Simulation summary

Calculations on CH2C(O)CHC(CH2)O(ads) on Rh(111) with RPBE//rev-vdW-DF2 (remark: the same calculation in rev-vdW-DF2 missed its lab check) yield a formation energy (gas-phase references: CH4, H2O, H2) of 7.13 eV.

With DD-PBE0, we obtain for interstitial molecular N2 in amorphous InGaZnO4 (void-adjacent site where it sits as molecular N2 in charge state 0, neither N bonded to a metal, EF at the CBM, relative to N2 gas) (remark: a learned potential made the glass; not checked against measurements; without dispersion; one site in one model) a formation energy of the defect in the 0 charge state of 1.42 eV.

Calculations on Al_ad on Ru(10-11) with optB88-vdW//rev-vdW-DF2 (remark: the same calculation in rev-vdW-DF2 missed its lab check) yield a formation energy referenced to solid Al of -1.52 eV.

With RPBE//rev-vdW-DF2, we obtain for CN(ads) on Mo(111) (remark: the same calculation in rev-vdW-DF2 missed its lab check) a formation energy (gas-phase references: CH4, NH3, H2) of 1.39 eV.

Calculations on atomic hydrogen adsorbed on iridium (111) with NH preadsorbed at 3.9 per nm² (in-plane cell area 1.03 nm²) with optB88-vdW//rev-vdW-DF2 (remark: the same calculation in rev-vdW-DF2 missed its lab check on clean surfaces; the layer has a lower arrangement that the search missed; the search may have missed a lower arrangement of the layer) yield an energy of formation from H2(g) of -0.38 eV and a change in adsorbate binding energy from the clean surface (positive = weakened, negative = strengthened) of 0.09 eV.

Calculations on cyclo[CCHCHCHCH](ads) on CoSi2(110), Co/Si-terminated with r2SCAN+rVV10//rev-vdW-DF2 (remark: the same calculation in rev-vdW-DF2 missed its lab check) yield a formation energy relative to CH4(g) and H2(g) of 6.15 eV.

Calculations on Mo(NH)Cl(ads) on β-Mo2N(001) (Mo/N-term.) with optB88-vdW//rev-vdW-DF2 (remark: the same calculation in rev-vdW-DF2 missed its lab check) yield a ΔE_form (ref. Mo(s), HCl(g), NH3(g), H2(g)) of -1.91 eV.

Calculations on cyclo[CH2CH2CHCHCH] adsorbed on Mo/Si-terminated tetragonal MoSi2(110) with RPBE//rev-vdW-DF2 (remark: the same calculation in rev-vdW-DF2 missed its lab check) yield a formation energy relative to CH4(g) and H2(g) of 5.92 eV.

With HISS, we obtain for an interface-adjacent O vacancy in the Al2O3/In0.5Ga0.5As(001) heterostructure with a cation-terminated In0.5Ga0.5As surface (3.3 Å into the amorphous Al2O3 from interface 2, the lower cation-terminated (001) face of In0.5Ga0.5As against Al2O3, at a site bonded to 3 Al, Fermi level at the VBM of In0.5Ga0.5As, against O2 molecules) (remark: one site in one model; not checked against measurements) a formation energy, charge state +1 of 6.45 eV and a formation energy, charge state 0 of 7.11 eV.

Calculations on SiCl3 on the Si-terminated C49-TiSi2(021) surface (a < c < b) with optB88-vdW//rev-vdW-DF2 (remark: the same calculation in rev-vdW-DF2 missed its lab check) yield a formation energy (gas-phase references: HCl, SiH4, H2) of -3.35 eV.

Calculations on fluorine incorporated in place of oxygen in an amorphous oxide of In, Ga and Zn in the atomic ratio 5:1:3 (at an O site originally bonded to In at 2.07 Å, Zn at 2.15 Å, In at 2.23 Å, In at 2.34 Å, Fermi level at the conduction band minimum, against ½F2 and ½O2) with DD-PBE0 (remark: a learned potential made the glass; not checked against measurements; one site in one model; may include the glass's own relaxation) yield a formation energy of the defect in the +1 charge state of -1.47 eV.

With optB88-vdW//rev-vdW-DF2, we obtain for the adsorbed CHNH species on the N-terminated (10-11) facet of ε-phase TaN (remark: the same calculation in rev-vdW-DF2 missed its lab check) a formation energy (gas-phase references: CH4, NH3, H2) of -0.65 eV.

With optB88-vdW//rev-vdW-DF2, we obtain for SiHOCH(CH2N(CH3)2)(CH3)/Cu(111) (remark: the same calculation in rev-vdW-DF2 missed its lab check) a formation energy with respect to gaseous CH4, NH3, H2O, SiH4 and H2 of 2.72 eV.

With optB88-vdW//rev-vdW-DF2, we obtain for SiN(CH3)2* on Ni/Si-terminated NiSi(111) (remark: the same calculation in rev-vdW-DF2 missed its lab check) an E_form using CH4, NH3, SiH4 and H2 gases as references of 0.47 eV.